First-principles data

## ordered Ga0.25Al0.75N (space group No. 6), neutral interstitial oxygen atom, supercell size: 32 atoms
DFT-PBE results
greatest distance moved by any host atom: 0.582 Å

## Sn2PbC3 (space group No. 156), aluminum incorporated on the tin sublattice (site 2 of 2), sublattice concentration 1/8
DFT (r2SCAN) results
remark: doubtful: it includes the strain energy of another functional's geometry
substitution energy: -0.78 eV

## CuMgAs (space group No. 129), tellurium incorporated on the arsenic sublattice, sublattice concentration 1/8
PET-MAD-S 1.6 (machine-learned potential) results
substitution energy: 0.47 eV

## PbLi3 (space group No. 225), silver incorporated on the lead sublattice, sublattice concentration 1/8
DFT-PBE results
near-Fermi-level density of states (DOS, window half-width ≈ 0.4 eV): 0.297 states/eV per atom

## BiSbSeTe2 (space group No. 8), neutral antimony vacancy (next to 3 Se and 3 Te), supercell size: 30 atoms
PBE+D3(BJ) results
average outward movement of the atoms coordinating the defect site: 0.049 Å
greatest distance moved by any host atom: 0.178 Å

## rock-salt BaSe (space group Fm-3m), (001) surface, 16.4 Å film
LDA (VWN) results
theoretical lowest direct bandgap: 1.756 eV
expt.: bulk BaSe (NaCl type, Fm-3m): smallest direct gap = 3.66 eV (single crystal, 2 K, direct gap at X point)

## Ge11Si (space group No. 1), neutral germanium vacancy (site 7 of 11), supercell size: 24 atoms
GFN1-xTB (tight binding) results
theoretical E_LUMO − E_HOMO: 0.000 eV

## ordered Mg0.5Zn0.5Se (space group No. 186), copper incorporated on the zinc sublattice, dopant: Cu, 25%
DFT-PBE results
remark: doubtful
total magnetic moment per cell: 0.102 Bohr magnetons
highest spin moment of any atom: 0.042 Bohr magnetons

## CaTe, (110) film, about 9 Å thick
DFT (r2SCAN) results
conduction band minimum below the vacuum level: 2.66 eV

## In2MgSe4 (space group No. 166), sheet, 1-layer slab
DFT-PBE results
ionization potential: 5.23 eV

## LiBaH3 (space group Pm-3m)
DFT (r2SCAN) results
mean atomic volume: 12.7 Å3/atom

## ordered Ga0.5In0.5As0.5Sb0.5 (space group No. 160), neutral arsenic vacancy, supercell size: 28 atoms
DFT-PBEsol results
remark: doubtful
total magnetic moment per cell: 0.074 Bohr magnetons
highest spin moment of any atom: 0.011 Bohr magnetons